* bare (111) facet of bixbyite-structured Y2O3, reaction YCl3(PEt3)* + 3 H* (on O) → Y vacancy holding 3 H + YCl3(PEt3)(g) at a top Y atom (originally bonded to 5 O), 1.94 nm² surface cell: rev-vdW-DF2//r2SCAN+rVV10 (remark: not checked against measurements; a state may be metastable) desorption energy of the etching product 6.04 eV
* LaF3(0001), reaction La(PEt3)* + 3 F* → La vacancy + LaF3(PEt3)(g) at a top La atom (originally bonded to 9 F), 1.33 nm² cell: rev-vdW-DF2//r2SCAN+rVV10 (remark: not checked against measurements) desorption energy of the etching product 5.35 eV
* SnF4 surface with (001) orientation, reaction Sn(CH3COO)4* → Sn vacancy + Sn(CH3COO)4(g) at a top Sn atom (originally bonded to 6 F), 1.65 nm² surface cell: r2SCAN+rVV10 (remark: not checked against measurements) desorption energy of the etching product 4.16 eV
* AgCl(100), reaction Ag(CO)* + Cl* → Ag vacancy + AgCl(CO)(g) at a top Ag atom (originally bonded to 4 Cl), 1.81 nm² cell: ωB97M-V//r2SCAN+rVV10 (remark: not checked against measurements; the whole slab distorted, so it may not be the real surface) desorption energy of the etching product 2.46 eV